Calculated properties

crystal; symmetry; case; method; remark; result
In-Ga-Zn oxide (amorphous, 2:3:1 metal atomic ratio); -; "O atom (bonded to 1 In and 2 Ga; 2.71 Å from the defect) at an O vacancy holding one H (charge +1; as H on metal; the missing O was bonded to 2 In and 1 Ga; nearest metals Ga at 1.7 Å, In at 2.1 Å, In at 3.3 Å, In at 3.5 Å and Ga at 3.6 Å)"; DFT-r2SCAN; "such values missed their lab check; a learned potential made the glass"; "electric quadrupole coupling constant C_Q of the O-17 nucleus 5.26 MHz; EFG tensor asymmetry 0.28"
CoSi2; Fm-3m; Zn on Co's site; r2SCAN + defect scattering theory; not checked against measurements; residual resistivity increase per at.% of defects, dilute limit 2.72 μΩ cm per at.%
4H-SiC(0001):H (one H on every first-layer Si); -; "surface Si atom (bonded to 3 C, and to O of the adsorbate; level with the adsorbate-free surface's top heavy atom) beside reacted H2O2 (split into OH (with H from the slab, on Si) and H2O (with no bond to the surface)), coverage = 1.02/nm2"; PBEsol ΔSCF on r2SCAN+rVV10 geometries; other products may be lower; "BE(Si 2p3/2) relative to E_vac of the surface prior to adsorption (single-line experimental calibration) 105.81 eV; binding energy offset of the silicon 2p3/2 photoemission peak from the substrate's own peak 0.23 eV"
In-Ga-Zn oxide (amorphous, 5:1:6 metal atomic ratio); -; "O atom (bonded to 2 In and 2 Zn; 3.82 Å from the defect) at an O vacancy holding one H (charge +1; as H on metal; the missing O was bonded to 1 In, 1 Ga and 1 Zn; nearest metals Ga at 1.8 Å, In at 2.0 Å, Zn at 2.8 Å, In at 3.4 Å and Zn at 3.7 Å)"; DFT-r2SCAN; "such values missed their lab check; a learned potential made the glass"; "electric quadrupole coupling constant C_Q of the O-17 nucleus 4.96 MHz; EFG tensor asymmetry 0.40"
monoclinic HfO2; -; interstitial N, charge +1, atom: O with 1 N at 1.47 Å and 3 Hf at 2.13 to 2.36 Å, 1.5 Å from the defect; PBEsol ΔSCF on r2SCAN geometries; such values missed their lab check; "O 1s core-level shift relative to the same site in the perfect crystal 2.34 eV; O 1s core-level shift with respect to the site-averaged pristine bulk value 2.11 eV"
fluorinated α-Al2O3(0001) with 10.2 F/nm²; -; ligand transfer F* + Hhfac → hfac* + HF, which hands hfac to a top Al atom (originally bonded to 2 O and 2 F), surface area of 1.37 nm² per cell; HSE06-D3(BJ)//r2SCAN+rVV10; "not checked against measurements; the starting site has a lower form"; "E_ads of the reactant prior to reaction (more negative = stronger binding) -1.14 eV; ΔE_r from isolated reactants to desorbed products -0.63 eV; E(adsorbed products) − E(separated reactants) -0.66 eV; product desorption energy 0.04 eV"
single V atom on freestanding pristine monolayer 1T-SnS2; -; landing site, 48 atoms in the sheet supercell; r2SCAN+rVV10; the spin state depends on the k-mesh; "HOMO level, with the atom-side vacuum level as zero -5.25 eV; bottom empty electronic level, measured from the vacuum level on the side where the atom sits -5.04 eV"
V_O in amorphous Ga-Zn-O (Ga:Zn = 2:1 at. ratio); -; 168-atom cell, configuration 6, Fermi energy at the conduction band edge, ½O2 reference; HISS; "a learned potential made the glass; not checked against measurements; the highest saddle's energy is only estimated"; ΔE_f(min) + ΔE_m(long-range) for charge state +2 6.34 eV
near-interfacial V_O defect with one H atom added, a-SiO2 on a-InGaZnO4, model #2; -; d_int = 1.7 Å (in a-SiO2, from interface #1); DFT-HSE06; "one site in one model; includes a wider rearrangement of the stack; its depth differs with its charge; not checked against measurements"; binding energy E_b referenced to an isolated H atom, positive for a bound state, for the Fermi level at the conduction band minimum of amorphous InGaZnO4 2.92 eV
W substituting for Si at the coincidence interface of tetragonal WSi2(110) with Si-terminated 3C-SiC(111); -; one antisite atom per 0.71 nm², matched at 4:9 surface cells, rotated by 0.2°, SiC strained by -1.7% and -2.5%; DFT-PBEsol; "the same calculation in r2SCAN missed its lab check; an idealized interface, with no sites tried inside the SiC; includes a transfer of charge that parted faces wouldn't have"; Rice–Wang ΔW_sep per antisite atom, antisite on the SiC fracture surface (negative = embrittling) 3.25 eV
free-standing ZrO2 slab (parent phase: polar orthorhombic Pca21, orientation: (111), cation layers: 5); -; polar c axis, F⁻ adsorption on the positive face and F-for-O substitution on the negative face, 1 of each per 46 Å² surface cell; r2SCAN+rVV10; "the same calculation in HSE06 missed its lab check; the k-mesh can miss a band edge"; "depth of the bulk valence band maximum below the vacuum level of the positive polar face 7.54 eV; ionisation energy from the bulk band edge (polarisation's negative face) 7.19 eV"
polar orthorhombic (Pca21) ZrO2 with Al on 12.5% of the cation sites and Ta on 12.5% of the cation sites; -; stress-free, one quasi-random Zr24Al4Ta4O64 cell, uniform polarization reversal with the polar and spacer layers swapping roles; DFT-PBEsol; "the same calculation in r2SCAN+rVV10 missed its lab check; real films switch at far lower fields"; "forward-switching intrinsic E_c, from the steepest gradient of the energy–polarization path 5.8 MV/cm; backward-switching intrinsic E_c, from the steepest gradient of the energy–polarization path 5.7 MV/cm"
perovskite SrTiO3 with 1 Zr for Ti in 4 formula units; -; (001) film clamped to the lattice of SrMoO3, space group P1, pseudocubic axes a ≤ b, single domain at 0 K and fixed strain; r2SCAN+rVV10 with PBEsol's Born charges and ε∞; "this method missed its lab check; for one orientation of the dopants; the cell is polar, so this may be a frozen ferroelectric's response; omits the quantum motion that keeps real SrTiO3 non-polar"; "smallest eigenvalue of the static dielectric tensor 49.1; intermediate principal value of the static permittivity tensor 71.6; static dielectric constant κ along the highest-permittivity principal axis 92.5"
free-standing Hf0.5Zr0.5O2 slab (parent phase: polar orthorhombic Pca21, orientation: (011), cation layers: 8); -; polarization along the c axis, alternating Hf/Zr layers, per 37 Å² surface cell: 1 adsorbed H2O per side, 1 H⁺ moved from the positive to the negative side; r2SCAN+rVV10; not checked against measurements; "average M–O_3c bond length on the negative polar face 2.10 Å; average Bader charge of O bonded to 3 cations at the negative polar face -1.31 e; average cation–OH bond length for 1-fold coordinated OH on the negative polar surface 2.04 Å; mean Bader charge on OH bonded to 1 cation at the negative polar face -0.66 e; average M–(μ_2-OH) bond length at the P− surface 2.22 Å; avg. Bader partial charge of OH (bound to 2 cations, negative polar surface) -0.70 e"
P solute at the Σ5(210)[001] STGB in fcc Ir; -; solute coverage of one atom per 0.83 nm²; RPBE; the same calculation in r2SCAN missed its lab check; energy change on moving the solute from a substitutional site in bulk Ir to the most stable segregation site -1.97 eV
gaseous MoO2Cl(NMe2)⁺; -; doublet, cation of: chloro(dimethylamido)dioxomolybdenum; ωB97X-D3(BJ); -; "Cl Hirshfeld spin population 0.02; dimethylamido ligand spin population from Hirshfeld analysis 0.93"